DFT results

Formula; Symmetry; System; Theory; RPA decomposition energy per H₂ released [eV per molecule]
BeAlH₅; P2₁; -; the RPA on a reaction (on r2SCAN's orbitals); 0.17
Ca₄Mg₃H₁₄; P6̄2m; -; the RPA on a reaction (on r2SCAN's orbitals); 0.82
KGeH₂; P1; -; the RPA on a reaction (on r2SCAN's orbitals); 0.04
Na₂H(BH₄); R3m; reaction: release_H2; the RPA on a reaction (on r2SCAN's orbitals); 0.55